First-principles data

crystal	space group	method	bulk modulus [GPa]
tetragonal YRh₄Ge₂	P4₂/mnm, tetragonal	PET-OMAD-S (machine-learned potential)	177
monoclinic Mg₃Cd₃SSe₅	Cm, monoclinic	DFT (r2SCAN)	52
SrRuP2O8	C2/m	DFT (PBEsol)	75
cubic W₃Ir	Pm3̄n, cubic	DFT (r2SCAN)	337
orthorhombic CaZn₂AlSi	Imm2, orthorhombic	DFT (PBEsol)	74
tetragonal RhNiCu₄	P4/mmm, tetragonal	DFT (LDA)	226
tetragonal Zr₂HfSiO₈	I4̄, tetragonal	DFT (PBEsol)	229
rhombohedral KRhTe₂	R3m, rhombohedral	DFT (r2SCAN)	46
orthorhombic MgAgO₂	Cmmm, orthorhombic	DFT (r2SCAN)	139
orthorhombic Co₁₀NiPtAl₄	Imm2, orthorhombic	EAM (force field)	149
orthorhombic BeZnS₂	Pna2₁, orthorhombic	DFT (PBEsol)	87
Ba3Si2GeO9	R-3m	rigid-ion Morse (force field)	138